Simulation summary

S diffusion along the coincidence interface of Cu(111) with Si-terminated 3C-SiC(111), matched at 13:9 surface cells, rotated by 13.9°, SiC strained by -1.4% and -1.4%
functional: RPBE
remark: the same calculation in r2SCAN missed its lab check; an idealized interface
migration barrier of the pair of substitutional S and a vacancy on Cu sites (along [-101]): 1.18 eV
migration barrier of the pair of substitutional S and a vacancy on Cu sites (along [1-21]): 1.18 eV

diffusion of S along the Σ9 (114)[1-10] symmetric tilt grain boundary of fcc Cu
functional: PBEsol
remark: the same calculation in r2SCAN missed its lab check
migration barrier of the pair of substitutional S and a vacancy on Cu sites (along [1-10]): 0.65 eV
migration barrier of the pair of substitutional S and a vacancy on Cu sites (along [22-1]): 0.88 eV
migration barrier of the S interstitial or interstitialcy (along [1-10]): 0.37 eV
migration barrier of the S interstitial or interstitialcy (along [22-1]): 1.23 eV